compound & case & functional & remark & result \\
\hline
free-standing (01-11) film of 3 cation layers cut from hexagonal (P-3m1) La2O3 & hkl relative to a 3.9 Å × 3.9 Å × 6.1 Å cell, unpassivated & r²SCAN+rVV10 & not checked against measurements & average Bader charge per cation in cation layer 1 from each surface, both sides averaged 2.07 e; average Bader charge per cation in cation layer 2 from each surface, both sides averaged 2.08 e \\
antipolar o-ZrO$_{2}$ (100) film (Pbca, freestanding, 6 cation layers thick) & indexed using lattice constants 10.1 × 5.3 × 5.1 Å, uncoated, variable-cell relaxation in plane, as-cut area basis & r²SCAN+rVV10 & not checked against measurements & average Bader charge per cation in cation layer 1 from each surface, both sides averaged 2.59 e; average Bader charge per cation in cation layer 2 from each surface, both sides averaged 2.67 e; average Bader charge per cation in cation layer 3 from each surface, both sides averaged 2.68 e \\
antipolar o-Hf$_{0.5}$Zr$_{0.5}$O$_{2}$ (201) film (Pbca, freestanding, 3 cation layers thick) & indexed with a = 10.0 Å, b = 5.2 Å, c = 5.1 Å, alternating Hf/Zr layers, no adsorbates & r²SCAN+rVV10 & not checked against measurements; the film left that phase as it relaxed, and what it became depends on the search & average cation Bader charge in cation layer 1 (counted from the surface with the higher vacuum level) 2.59 e; average cation Bader charge in cation layer 2 (counted from the surface with the higher vacuum level) 2.64 e; average cation Bader charge in cation layer 3 (counted from the surface with the higher vacuum level) 2.59 e \\
substrate-free HfO$_{2}$ film 6 cation layers thick, cut parallel to the (101) plane of the tetragonal P42/nmc crystal & surface cell repeated 1 by 2, nothing adsorbed, indexed using cell edges of 3.6, 3.6 and 5.2 Å & r²SCAN+rVV10 & not checked against measurements; it may have no barrier to the lower form; only metastable & average Bader charge per cation in cation layer 1 from each surface, both sides averaged 2.65 e; average Bader charge per cation in cation layer 2 from each surface, both sides averaged 2.68 e; average Bader charge per cation in cation layer 3 from each surface, both sides averaged 2.68 e \\
free-standing wz-ZnO(10$\bar{1}$0) (bulk space group P6_3mc, thickness of 4 cation layers) & bare surfaces & r²SCAN+rVV10 & not checked against measurements & average Bader charge per cation in cation layer 1 from each surface, both sides averaged 1.24 e; average Bader charge per cation in cation layer 2 from each surface, both sides averaged 1.26 e \\
free-standing β-Ga$_{2}$O$_{3}$ (100) slab (C2/m phase) with 6 cation layers & orientation referred to a 12.2 Å × 3.0 Å × 5.8 Å cell, in-plane strain ε$_{xx}$ = ε$_{yy}$ = -2%, uncovered faces & r²SCAN+rVV10 & not checked against measurements & average Bader charge per cation in cation layer 1 from each surface, both sides averaged 1.93 e; average Bader charge per cation in cation layer 2 from each surface, both sides averaged 1.96 e; average Bader charge per cation in cation layer 3 from each surface, both sides averaged 1.96 e \\
unsupported ultrathin film of rutile-phase TiO$_{2}$ (P42/mnm) consisting of 6 cation planes parallel to (101) & 2×1 slab, coverage of 2 HF per 50 Å² on each face & r²SCAN+rVV10 & not checked against measurements & average Bader charge per cation in cation layer 1 from each surface, both sides averaged 2.33 e; average Bader charge per cation in cation layer 2 from each surface, both sides averaged 2.35 e; average Bader charge per cation in cation layer 3 from each surface, both sides averaged 2.36 e \\
a free-standing (101) film of 6 cation layers cut from rutile (P42/mnm) SnO2 & at +2% biaxial strain, bare & r²SCAN+rVV10 & not checked against measurements & average Bader charge per cation in cation layer 1 from each surface, both sides averaged 2.46 e; average Bader charge per cation in cation layer 2 from each surface, both sides averaged 2.58 e; average Bader charge per cation in cation layer 3 from each surface, both sides averaged 2.59 e \\
unsupported ultrathin film of rutile-phase GeO$_{2}$ (P42/mnm) consisting of 4 cation planes parallel to (110) & both faces substituted, each with 2 × (NH instead of O) per 36 Å², 2×1 cell & r²SCAN+rVV10 & not checked against measurements & average Bader charge per cation in cation layer 1 from each surface, both sides averaged 2.43 e; average Bader charge per cation in cation layer 2 from each surface, both sides averaged 2.59 e \\
free-standing wz-GaN(10$\bar{1}$0) (bulk space group P6_3mc, thickness of 6 cation layers) & 2×1 slab, coverage of 3 HF per 33 Å² on each face & r²SCAN+rVV10 & not checked against measurements & average Bader charge per cation in cation layer 1 from each surface, both sides averaged 1.70 e; average Bader charge per cation in cation layer 2 from each surface, both sides averaged 1.62 e; average Bader charge per cation in cation layer 3 from each surface, both sides averaged 1.62 e \\
unsupported 5-cation-layer slab model of the (111) surface of cubic fluorite CeO$_{2}$ (Fm-3m) & H$_{2}$O uptake: 3 per 51 Å² per face & r²SCAN+rVV10 & not checked against measurements; sensitive to the arrangement of H & average cation Bader charge in cation layer 1 (counted from the surface with the higher vacuum level) 2.39 e; average cation Bader charge in cation layer 2 (counted from the surface with the higher vacuum level) 2.39 e; average cation Bader charge in cation layer 3 (counted from the surface with the higher vacuum level) 2.39 e; average cation Bader charge in cation layer 4 (counted from the surface with the higher vacuum level) 2.39 e; average cation Bader charge in cation layer 5 (counted from the surface with the higher vacuum level) 2.39 e \\